Calculated properties

When Cr(CO)6 adsorbed on bare Mo(110) (coverage 0.89 per nm², intact) is calculated with r2SCAN+rVV10, the length of the shortest adsorbate-to-surface C-Mo bond is 2.13 Å, the length of the shortest adsorbate-to-surface O-Mo bond is 2.12 Å, the largest change in C-O bond length on adsorption is 0.204 Å and the largest change in Cr-C bond length on adsorption is 0.136 Å.